Calculated properties

Within PET-OMat-S (machine-learned potential), tetragonal Mg3Sc4Ti [P4/mmm] is found to have a mean atomic volume of 22.8 Å^3/atom. Within hybrid DFT (HSE06), MoRhNi [P63/mmc] (remark: doubtful) is found to have a mean atomic volume of 13.2 Å^3/atom.